DFT results

Crystal & Symmetry & Theory & Energy of formation [eV per atom] \\
\hline
Co5Zr & #191 & r²SCAN & -0.09 \\
C14H12Cl2N2O & #2 & r2SCAN+rVV10 & -0.09 \\
Zn6RhMgSr2 & #166 & r²SCAN & -0.25 \\
TlPd6V & #123 & r²SCAN & -0.28 \\